Calculated properties

Within DD-RSH-CAM, Hf on Y's site in Y4Hf3O12 (P-1) (site 2i at 0.11 0.13 0.4) is found to have a transition level ε(+/-) measured from the VBM of 6.08 eV and a transition level ε(+/-) measured down from the CBM of 1.29 eV.